First-principles data

Crystal	Theory	Remark	Φm,vac (separated metal slab) [eV]	Work of separation with slabs frozen at the interface geometry [J/m^2]
crystalline W3Mo gate on HfSiO4, with 7 interfacial O atoms per nm²	r2SCAN	a learned potential made the glass	5.290	1.241